Calculated properties

Calculations on O3SiSn (R32) with DFT (PBEsol) yield an enthalpy of formation of -1.77 eV/atom.